We ran DFT (PBEsol) on a neutral tellurium vacancy (V_Te) (5-fold site) in Pd2SnTe3Se3 (Cm, No. 8) (periodic cell with 27 atoms) and found that its mean density of states in a window of roughly ±0.4 eV centred on E_F is 0.485 states/eV per atom. When silicon incorporated on the bismuth sublattice (Si_Bi) in La3CoBi (R-3m, No. 166) (1/7 substitution) is calculated with HSE06 hybrid DFT, the mean density of states in a window of roughly ±0.4 eV centred on E_F is 0.704 states/eV per atom. When a neutral Ti-on-Rh antisite in Ti2CrRh (P4/mmm) (32-atom cell) is calculated with vdW-DF3-opt1, the mean density of states in a window of roughly ±0.4 eV centred on E_F is 0.929 states/eV per atom. We ran DFT (PBEsol) on a neutral tellurium vacancy (V_Te) in Zr6IrTe2 (P31m, No. 157) (periodic cell with 27 atoms) and found that its mean density of states in a window of roughly ±0.4 eV centred on E_F is 0.880 states/eV per atom. We ran r²SCAN+rVV10 on a neutral titanium vacancy (V_Ti) in TiCu2Al (P2/m, No. 10) (periodic cell with 36 atoms) and found that its mean density of states in a window of roughly ±0.4 eV centred on E_F is 0.702 states/eV per atom. When a neutral nitrogen vacancy (V_N) (site 2 of 4) in ordered Zr0.625Ti0.375N (Cmm2, No. 35) (periodic cell with 32 atoms) is calculated with HSE06 hybrid DFT, the mean density of states in a window of roughly ±0.4 eV centred on E_F is 0.310 states/eV per atom. When a neutral Ta-on-Ir antisite in Ta2NbIr (P42/mmc) (32-atom cell) is calculated with r²SCAN+SOC, the mean density of states in a window of roughly ±0.4 eV centred on E_F is 0.583 states/eV per atom. We ran HSE06 hybrid DFT on neutral silicon on the aluminum site (Si_Al) in Zr3CuAl3Si2 (P31m, No. 157) (periodic cell with 54 atoms) and found that its mean density of states in a window of roughly ±0.4 eV centred on E_F is 0.298 states/eV per atom. When Ag9Ga2Sn (P4/mmm, No. 123) is calculated with HSE06 hybrid DFT (remark: doubtful), the mean density of states in a window of roughly ±0.4 eV centred on E_F is 0.272 states/eV per atom. When a neutral indium vacancy (V_In) in MnAu5In (P4/mmm, No. 123) (periodic cell with 28 atoms) is calculated with SOGGA, the mean density of states in a window of roughly ±0.4 eV centred on E_F is 0.450 states/eV per atom, the total spin moment per cell is 18.05 μB and the largest local magnetic moment (spin contribution) is 4.108 μB. We ran DFT (PBEsol) on a neutral iron vacancy (V_Fe) (next to 4 Fe, 2 Ni and 6 Pt) in Fe6Pt5Ni (Immm, No. 71) (periodic cell with 36 atoms) and found that its mean density of states in a window of roughly ±0.4 eV centred on E_F is 0.847 states/eV per atom, its spin polarization near the Fermi level is -30.30 %, its total spin moment per cell is 55.09 μB and its largest local magnetic moment (spin contribution) is 2.961 μB. When Te substituting for P in Al4N3P (P3m1) (1 in 4) is calculated with DFT-LDA, the mean density of states in a window of roughly ±0.4 eV centred on E_F is 0.107 states/eV per atom. We ran HSE06 hybrid DFT on neutral germanium on the scandium site (Ge_Sc) in La3Sc2Ge3 (P6_3/mcm, No. 193) (periodic cell with 32 atoms) and found that its mean density of states in a window of roughly ±0.4 eV centred on E_F is 0.628 states/eV per atom. When L12 PdCu3 is calculated with WC, the mean density of states in a window of roughly ±0.4 eV centred on E_F is 0.409 states/eV per atom. We ran HSE06 hybrid DFT on Cu2PdGeSe4 (I-42m) and found that its mean density of states in a window of roughly ±0.4 eV centred on E_F is 0.267 states/eV per atom. When RhZn15 (P312, No. 149) is calculated with r²SCAN+SOC, the mean density of states in a window of roughly ±0.4 eV centred on E_F is 0.226 states/eV per atom. When Mg2Pd8Zn (P4/mmm, No. 123) is calculated with optB86b-vdW, the mean density of states in a window of roughly ±0.4 eV centred on E_F is 0.738 states/eV per atom. When ZrNbTaAu2 (Cmcm, No. 63) is calculated with HSE06 hybrid DFT, the mean density of states in a window of roughly ±0.4 eV centred on E_F is 0.551 states/eV per atom and the formation energy referenced to the I4/mmm phases of Nb2TaAu2 and Zr2TaAu2 is -8.915 meV atom⁻¹. When ZrAu (P4/mmm, No. 123) is calculated with HISS, the mean density of states in a window of roughly ±0.4 eV centred on E_F is 0.849 states/eV per atom. When a neutral As vacancy (site 2 of 4) in CoPdAs6 (C2/m) (32-atom cell) is calculated with DFT (PBEsol), the mean density of states in a window of roughly ±0.4 eV centred on E_F is 0.334 states/eV per atom. When Zn substituting for Al (site 1 of 2) in TiPd4Al3 (R-3m) (1 in 12) is calculated with AM05, the mean density of states in a window of roughly ±0.4 eV centred on E_F is 0.547 states/eV per atom. When a neutral yttrium vacancy (V_Y) in Y2SiS (I4_1/amd, No. 141) (periodic cell with 32 atoms) is calculated with r2SCAN meta-GGA, the mean density of states in a window of roughly ±0.4 eV centred on E_F is 0.380 states/eV per atom. We ran DFT (PBEsol) on MnPdAl2 (P4/mmm, No. 123) and found that its mean density of states in a window of roughly ±0.4 eV centred on E_F is 0.490 states/eV per atom, its spin polarization near the Fermi level is -38.48 % and its largest local magnetic moment (spin contribution) is 2.029 μB. When a neutral Pd vacancy (12-fold site) in Pd6Cu2Ge (P-62m) (27-atom cell) is calculated with DFT (PBEsol), the mean density of states in a window of roughly ±0.4 eV centred on E_F is 0.679 states/eV per atom. We ran optB88-vdW on a neutral strontium vacancy (V_Sr) in Sr2RuGa3 (P6_3/mmc, No. 194) (periodic cell with 36 atoms) and found that its mean density of states in a window of roughly ±0.4 eV centred on E_F is 0.595 states/eV per atom. When lead incorporated on the ruthenium sublattice (Pb_Ru) in NbRu2Al (Fm-3m, No. 225) (1/16 substitution) is calculated with DFT-LDA, the mean density of states in a window of roughly ±0.4 eV centred on E_F is 0.393 states/eV per atom. We ran OFR2 on scandium incorporated on the strontium sublattice (Sc_Sr) in SrCa2LaIr (P4/mmm, No. 123) (dopant: Sc, 16.7%) and found that its mean density of states in a window of roughly ±0.4 eV centred on E_F is 0.801 states/eV per atom. We ran TASK on beta-tungsten diphosphide and found that its mean density of states in a window of roughly ±0.4 eV centred on E_F is 0.153 states/eV per atom. We ran HISS on tin incorporated on the titanium sublattice (Sn_Ti) (site 2 of 2) in D024 TiPt3 (1/8 substitution) (remark: doubtful: the average over energy may be far from the value at the Fermi level itself, and can even change the other way) and found that its mean density of states in a window of roughly ±0.4 eV centred on E_F is 0.234 states/eV per atom. We ran HSE12 on rhenium incorporated on the vanadium sublattice (Re_V) in L12 VCo3 (1/8 substitution) and found that its mean density of states in a window of roughly ±0.4 eV centred on E_F is 0.416 states/eV per atom. We ran rev-vdW-DF2 on a neutral native selenium interstitial (Se_i) in Hf3Sn2Se5Te5 (P1, No. 1) (periodic cell with 30 atoms) and found that its mean density of states in a window of roughly ±0.4 eV centred on E_F is 0.285 states/eV per atom. We ran r2SCAN meta-GGA on ScZr4Ni5Sn5 (R3m, No. 160) and found that its mean density of states in a window of roughly ±0.4 eV centred on E_F is 0.486 states/eV per atom.